formula & symmetry & functional & heat of formation [eV/atom] \\
\hline
Hg4SiS6 & Cc, #9 & AM05 & -0.40 \\
NiPd & P-6m2, #187 & GGA-PBE & 0.09 \\